Calculated properties

With r2SCAN meta-GGA, we obtain for Zn2Mg2SiGeO8 (Cm) an energy of mixing from MgZnSiO4 and MgZnGeO4 in the Cm structure of 0.809 meV/atom.